DFT results

B3LYP run on Cs7KF8 (Fm-3m) finished: calculated E_g = 7.5 eV